NaO2Sc (R-3m) by PBEsol => mean electron mass 0.46 m_e
CsNaS2Zn (C2/c), uniaxially strained by +1.5% along [100] by PBEsol => mean electron mass 0.25 m_e
C4H21NO6 (P21/m), under 2 GPa pressure by r²SCAN+D4 => mean electron mass 0.88 m_e
Mg6O8Ti (Fm-3m), uniaxially strained by -1% along [001] by HSE06 (remark: doubtful) => mean electron mass 2.82 m_e
LiNO3 (R-3c), uniaxially strained by +0.5% along [1-100] by PBEsol => mean electron mass 3.77 m_e
RbMgCuTe2 (I-4m2), +3% uniaxial strain along [110] by r2SCAN => mean electron mass 0.20 m_e
ordered GeSe0.25Te0.75 (Pm), uniaxially strained by -1.6% along [100] by r²SCAN+rVV10 (remark: doubtful: the cells may differ in a second way, such as a distortion that only some of them made, so their differences needn't come from the stated change) => mean electron mass 0.15 m_e
Cs2F6Si (Fm-3m) by PBEsol => mean electron mass 0.50 m_e
AgCa2Cl6Li (R3), biaxial ε_∥ = -1%, (0001) plane by PBEsol => mean electron mass 0.48 m_e
rhombohedral double perovskite Ba2BiO6Ta, under 6 GPa pressure by rev-vdW-DF2 => mean electron mass 0.50 m_e
C4H12F4O2Te2Pb2 (P-1), under 4.5 GPa pressure by r²SCAN+rVV10+SOC => mean electron mass 0.77 m_e
Li8SnSiO8 (Amm2) by GLLB-SC => mean electron mass 0.76 m_e
Rb2SnTe4Zn (I-42m), uniaxially strained by -0.5% along [001] by LDA => mean electron mass 0.32 m_e
Al6SSe5 (P3m1) by rev-vdW-DF2 => mean electron mass 0.47 m_e
β-V2O5 (P21/m), +3% uniaxial strain along [010] by r²SCAN+D3(BJ) (remark: doubtful: the result may have an error that comes from the set-up or the analysis) => mean electron mass 1.20 m_e
Bi2GeTe4 (R-3m), uniaxially strained by -3.6% along [11-20] by LDA (remark: doubtful: the gap is so narrow that the bands may be inverted) => mean electron mass 0.08 m_e
A-type O3Y2 by r2SCAN => mean electron mass 0.79 m_e
Br4Cl2LaLu (C2) by r2SCAN (remark: doubtful) => mean electron mass 5.02 m_e
C2N2O6S2 (C2/c), under 6 GPa pressure by LDA => mean electron mass 2.59 m_e
CaH4K2 (I4/mmm) by LDA => mean electron mass 0.93 m_e
ordered W0.5Mo0.5O3 (R3m), biaxial ε_∥ = -0.5%, (0001) plane by MS2 => mean electron mass 0.83 m_e
tetragonal BiBrO (P4/nmm), biaxial ε_∥ = -1.5%, (001) plane by mTASK => mean electron mass 0.38 m_e
BaCs2F4 (I4/mmm) by mBEEF => mean electron mass 0.55 m_e
GaS (R-3m), +2% biaxial strain in the (10-10) plane, other dimensions held by r²SCAN+D3(BJ) (remark: doubtful) => mean electron mass 0.22 m_e
Br2Cl2K2Zn (I4/mmm), lattice parameters set to K2CdCl2Br2 values by SCAN => mean electron mass 0.49 m_e
C12H12S4 (P21/c), under 1 GPa pressure by HSE06+D3(BJ) (remark: doubtful) => mean electron mass 5.30 m_e
Cd3STe2 (Imm2) by PBEsol => mean electron mass 0.07 m_e
BeHg2Te4Zn (P-4m2) by r2SCAN => mean electron mass 0.07 m_e
FLiSeSr (P4/nmm) by PBEsol => mean electron mass 0.47 m_e
tetragonal HfO3Sr (I4/mcm), uniaxially strained by -1.5% along [110] by r2SCAN => mean electron mass 0.63 m_e
weberite-type La3NbO7 (Pnma), biaxial ε_∥ = -2.4%, (100) plane by r²SCAN+SOC (remark: doubtful) => mean electron mass 1.69 m_e
C6H4BrNO2 (P-1), under 1.5 GPa pressure by rVV10 => mean electron mass 1.24 m_e